{"formula": "thortveitite-type V2Zn2O7", "case": "ε_biax = +1% in the (010) plane", "xc": "SevenNet-l3i5 (machine-learned potential)", "energy relative to the unstrained cell [meV/atom]": 0.971, "mean in-plane stress, positive in tension [GPa]": 1.225}
{"formula": "rhombohedral ZnHg4Se5", "sg": "R3m", "case": "under uniaxial strain of +2% in the [0001] direction, other dimensions fixed", "xc": "MACE-MPA-0 (machine-learned potential)", "energy relative to the unstrained cell [meV/atom]": 2.831, "uniaxial stress, positive in tension [GPa]": 1.528}
{"formula": "monoclinic SnSiO4", "sg": "P2_1/c", "case": "under uniaxial strain of +1% in the [100] direction", "xc": "PET-OMAD-S (machine-learned potential)", "energy relative to the unstrained cell [meV/atom]": 0.729, "uniaxial stress, positive in tension [GPa]": 2.370}
{"formula": "wurtzite AlN", "sg": "P6_3mc", "case": "under uniaxial strain of -0.8% in the [0001] direction", "xc": "MEAM (force field)", "energy relative to the unstrained cell [meV/atom]": 0.502, "uniaxial stress, positive in tension [GPa]": -1.889}
{"formula": "monoclinic VNbTa2O10", "sg": "Pm", "case": "ε_biax = +2% in the (100) plane", "xc": "DFT-PBE", "energy relative to the unstrained cell [meV/atom]": 12.85, "mean in-plane stress, positive in tension [GPa]": 7.466}
{"formula": "Sn2GeTe3", "sg": "P-3m1", "case": "-1% biaxial strain in the (11-20) plane", "xc": "DFT-PBEsol", "remark": "doubtful", "energy relative to the unstrained cell [meV/atom]": 1.691}
{"formula": "rhombohedral Cd3Cu2P10", "sg": "R3m", "case": "under uniaxial strain of +1% in the [1-100] direction, other dimensions fixed", "xc": "DFT-PBE", "energy relative to the unstrained cell [meV/atom]": 0.878, "uniaxial stress, positive in tension [GPa]": 1.398}
{"formula": "tetragonal VTiHf2N4", "sg": "P4mm", "case": "under uniaxial strain of -2.4% in the [100] direction", "xc": "PET-OMat-S (machine-learned potential)", "energy relative to the unstrained cell [meV/atom]": 6.935, "uniaxial stress, positive in tension [GPa]": -8.565}